formula	symmetry	method	heat of formation [eV atom⁻¹]
Cs2Mo2O5(HAsO4)2·H2O	P-1	r²SCAN	-1.7
K3Bi5Cu2S10	Pnnm	r2SCAN+rVV10	-0.7
C38H38O2	P-1	r2SCAN+rVV10	-0.1
LiZr5P6	C2/m	r²SCAN	-1.4
Rb4NaTl3Br8	R-3m	r2SCAN+rVV10	-1.5
MgIrAs	Pnma	r²SCAN	-0.5
Ba2Pt6ZnGe	C2/m	r²SCAN	-0.7
V2RhPt5	Pbam	r²SCAN	-0.5
W5Mo4Cr	P4/mmm	r²SCAN	0.0
ordered Cs0.4Na0.6Cl	Immm	r2SCAN+rVV10	-2.2
AuSn2Sb	R3m	r2SCAN+rVV10	0.1
C5H7Cl3N2O	P21/c	r2SCAN+rVV10	-0.4